DFT results

## cleavage of adsorbed SiHCl3 to adsorbed SiHCl2 plus adsorbed Cl on Ru/Si-terminated CsCl-type RuSi(110) precovered to 16.5 Ru per nm², surface cell area 0.97 nm²
r²SCAN+rVV10//rev-vdW-DF2 results
remark: the same calculation in rev-vdW-DF2 missed its lab check on clean surfaces' barriers; the program warned about an electronic state; the saddle is mainly another motion than the bond's breaking; the clean surface's value is doubtful; further bonds break past the saddle
transition-state destabilisation relative to the clean surface, both energies referenced to the gas (positive = less stable): -1.20 eV

## step (CH3)2NNH2* → N(CH3)2* + NH2* on the (111) surface of rhodium precovered with 1.9 (Cp) per nm², surface cell area 1.57 nm²
RPBE//rev-vdW-DF2 results
remark: the clean surface's cell may differ in width
transition-state destabilisation relative to the clean surface, both energies referenced to the gas (positive = less stable): 0.58 eV

## reaction Ru(C2H5)Cp(CO)2* → Ru(C2H5)Cp(CO)* + CO* on Ru(10-15) precovered with 11.8 H per nm², surface cell area 1.69 nm²
rev-vdW-DF2 results
remark: this method missed its lab check on clean surfaces' barriers; the saddle has no imaginary mode on a rigid slab; it binds differently on the clean surface
transition-state destabilisation relative to the clean surface, both energies referenced to the gas (positive = less stable): 1.34 eV

## the reaction TiCpCl3* → TiCpCl2* + Cl* on Al-terminated Al3Ti(110) precovered with 2.9 CH3CH(CH2)CH3 per nm², 1.4 nm² cell
r²SCAN+rVV10//rev-vdW-DF2 results
remark: the same calculation in rev-vdW-DF2 missed its lab check on clean surfaces' barriers; the layer rearranges into a higher form than its reference, and a lower one may exist; the search may have missed a lower arrangement of the layer; it binds differently on the clean surface
transition-state destabilisation relative to the clean surface, both energies referenced to the gas (positive = less stable): -0.03 eV

## reaction MoO2(acac)2* + H* → MoO2(acac)* + Hacac* on Mo(321) precovered with 7.8 H per nm², 1.67 nm² cell, Hacac: acetylacetone (enol), acac: acetylacetonate
r²SCAN+rVV10//rev-vdW-DF2 results
remark: the same calculation in rev-vdW-DF2 missed its lab check on clean surfaces' barriers; the barrier may be far too high, as the path may not begin at the reactant's lowest pose; the clean surface was searched harder than the layer; DFT didn't follow the whole path; the clean surface's cell may differ in width; the clean surface's value is doubtful; it binds differently on the clean surface
transition-state destabilisation relative to the clean surface, both energies referenced to the gas (positive = less stable): 0.54 eV

## SiH3N(CH3)2* → N(CH3)2* + SiH3* on C54-TiSi2(111) (Si-terminated) with 8.8 Br/nm² preadsorbed, surface cell area 1.36 nm²
optB88-vdW//rev-vdW-DF2 results
remark: the same calculation in rev-vdW-DF2 missed its lab check on clean surfaces' barriers; the layer has a lower arrangement that the search missed; the surface itself rearranges; the layer rearranges into a higher form than its reference, and a lower one may exist; the search may have missed a lower arrangement of the layer; may include a further rebuilding of the surface; the layer is metastable; only an estimate, as no saddle converged; it binds differently on the clean surface; the clean surface's value is doubtful
transition-state destabilisation relative to the clean surface, both energies referenced to the gas (positive = less stable): 2.38 eV

## elementary step Si2Cl6* → SiCl2SiCl3* + Cl* on NiSi(111) (Ni/Si termination) precovered with 1.9 cyclopentadienyl (Cp) per nm², surface cell area 1.54 nm²
RPBE//rev-vdW-DF2 results
remark: the clean surface's cell may differ in width
transition-state destabilisation relative to the clean surface, both energies referenced to the gas (positive = less stable): 0.24 eV

## the reaction SiCl4* → SiCl3* + Cl* on Si-terminated CoSi2(111) precovered with 1.3 iPr-amd per nm², 1.49 nm² cell, iPr-amd: N,N'-diisopropylacetamidinate
r²SCAN+rVV10//rev-vdW-DF2 results
remark: the same calculation in rev-vdW-DF2 missed its lab check on clean surfaces' barriers; the saddle is mainly another motion than the bond's breaking; the clean surface's cell may differ in width
transition-state destabilisation relative to the clean surface, both energies referenced to the gas (positive = less stable): -0.11 eV

## elementary step Nb(CH3)3Cl2(ads) + Si(ads) → Nb(CH3)3Cl(ads) + SiCl(ads) on Si-terminated NbSi2(10-12) at a precoverage of 13.7 Si nm⁻², surface cell area 1.53 nm²
rev-vdW-DF2 results
remark: this method missed its lab check on clean surfaces' barriers; the layer has a lower arrangement that the search missed; the surface itself rearranges
transition-state destabilisation relative to the clean surface, both energies referenced to the gas (positive = less stable): 1.35 eV

## SiH3CH3(ads) → CH3(ads) + SiH3(ads) on Si-terminated WSi2(112) (tetragonal phase) precovered with 12.9×10¹⁴ O atoms/cm², surface cell area 1.24 nm²
optB88-vdW//rev-vdW-DF2 results
remark: the same calculation in rev-vdW-DF2 missed its lab check on clean surfaces' barriers; the surface itself rearranges; the layer rearranges into a higher form than its reference, and a lower one may exist; may include a further rebuilding of the surface; it binds differently on the clean surface
transition-state destabilisation relative to the clean surface, both energies referenced to the gas (positive = less stable): 1.86 eV

## surface step CH3OH* → CH3* + OH* on Ir (211) precovered by 1.6 (EtCp) per nm², surface cell area 1.82 nm²
rev-vdW-DF2 results
remark: this method missed its lab check on clean surfaces' barriers; the clean surface's cell may differ in width
transition-state destabilisation relative to the clean surface, both energies referenced to the gas (positive = less stable): 0.06 eV

## Cl transfer to the surface (Si2Cl6* → SiCl2SiCl3* + Cl*) on the Si-terminated (112) slab of tetragonal MoSi2 with a preadsorbed F layer of 12.1 atoms nm⁻², 1.24 nm² surface supercell
optB88-vdW//rev-vdW-DF2 results
remark: the same calculation in rev-vdW-DF2 missed its lab check on clean surfaces' barriers; the surface itself rearranges; the layer rearranges into a higher form than its reference, and a lower one may exist; may include a further rebuilding of the surface; the clean surface's value is doubtful; it binds differently on the clean surface
transition-state destabilisation relative to the clean surface, both energies referenced to the gas (positive = less stable): 4.18 eV

## reaction AlH(CH3)2* → AlH(CH3)* + CH3* on Al-terminated RuAl(100) precovered with 1.9 chd per nm², 1.61 nm² cell, chd: 1,3-cyclohexadiene
rev-vdW-DF2 results
remark: this method missed its lab check on clean surfaces' barriers; the clean surface's cell may differ in width
transition-state destabilisation relative to the clean surface, both energies referenced to the gas (positive = less stable): 0.26 eV

## cleavage of SiH3Cl* into SiH2Cl* and H* on the (100) face of Co/Si-terminated CoSi predosed with 0.6 iPr-dad per square nanometre, 1.56 nm² cell, iPr-dad: 1,4-diisopropyl-1,4-diazabutadiene
rev-vdW-DF2 results
remark: this method missed its lab check on clean surfaces' barriers; the clean surface's value is doubtful; the clean surface's cell may differ in width
transition-state destabilisation relative to the clean surface, both energies referenced to the gas (positive = less stable): -0.19 eV

## reaction AlH(CH3)2* → Al(CH3)2* + H* on Al-terminated θ-CuAl2(001) precovered with 2.2 hfac per nm², 1.83 nm² cell, hfac: hexafluoroacetylacetonate
r²SCAN+rVV10//rev-vdW-DF2 results
remark: the same calculation in rev-vdW-DF2 missed its lab check on clean surfaces' barriers; the layer has a lower arrangement that the search missed; counts from the reactant's rearranged layer; the search may have missed a lower arrangement of the layer; the clean surface's cell may differ in width
transition-state destabilisation relative to the clean surface, both energies referenced to the gas (positive = less stable): -0.07 eV

## reaction RhF6* + H* → RhF5* + HF* on Si-terminated MnP-type RhSi(011) (axes b < a < c) precovered with 12.6 H per nm², surface cell area 1.58 nm²
RPBE//rev-vdW-DF2 results
remark: the layer rearranges into a higher form than its reference, and a lower one may exist; only an estimate, as no saddle converged; the clean surface's value is doubtful
transition-state destabilisation relative to the clean surface, both energies referenced to the gas (positive = less stable): 1.58 eV

## reaction IrF6* → IrF5* + F* on Si-terminated IrSi(011) (axes b < a < c) precovered with 3.8 N(CH3)2 per nm², surface cell area 1.57 nm²
RPBE//rev-vdW-DF2 results
remark: the layer rearranges into a higher form than its reference, and a lower one may exist; the clean surface's value is doubtful
transition-state destabilisation relative to the clean surface, both energies referenced to the gas (positive = less stable): 0.72 eV

## SiH3CH3(ads) → CH3(ads) + SiH3(ads) on TaSi2(10-12) (Si termination, Si precoverage 11.8 nm⁻²), surface cell area 1.53 nm²
rev-vdW-DF2 results
remark: this method missed its lab check on clean surfaces' barriers; the clean surface's value is doubtful
transition-state destabilisation relative to the clean surface, both energies referenced to the gas (positive = less stable): 0.78 eV

## reaction Pt(CH3)3(Cp)* → Pt(CH3)2(Cp)* + CH3* on Si-terminated PtSi(011) (axes b < a < c) precovered with 3.8 CH3 per nm², surface cell area 1.58 nm²
RPBE//rev-vdW-DF2 results
remark: the saddle is mainly another motion than the bond's breaking; it binds differently on the clean surface
transition-state destabilisation relative to the clean surface, both energies referenced to the gas (positive = less stable): 0.46 eV

## SiH2I2* → SiHI2* + H* on Si-terminated NiSi2(111) with 15.6 Si/nm² preadsorbed, surface cell area 1.15 nm²
rev-vdW-DF2 results
remark: this method missed its lab check on clean surfaces' barriers; a lower path, on which other bonds change too, may exist; only an estimate, as no saddle converged; it binds differently on the clean surface
transition-state destabilisation relative to the clean surface, both energies referenced to the gas (positive = less stable): -0.09 eV

## the reaction Al(CH3)2Cl* → Al(CH3)Cl* + CH3* on Al/Ni-terminated NiAl(110) precovered with 3.7 (Cp) per nm², 1.64 nm² cell
optB88-vdW//rev-vdW-DF2 results
remark: the same calculation in rev-vdW-DF2 missed its lab check on clean surfaces' barriers; it binds differently on the clean surface; the clean surface's cell may differ in width
transition-state destabilisation relative to the clean surface, both energies referenced to the gas (positive = less stable): 1.00 eV

## decomposition of SiH2Cl2* to SiHCl2* + H* over silicon-terminated Mo3Si(110) with preadsorbed chlorine (8.9 atoms/nm²), surface cell area 1.35 nm²
rev-vdW-DF2 results
remark: this method missed its lab check on clean surfaces' barriers; the barrier may be too low, as DFT didn't follow the whole path; it binds differently on the clean surface
transition-state destabilisation relative to the clean surface, both energies referenced to the gas (positive = less stable): 3.05 eV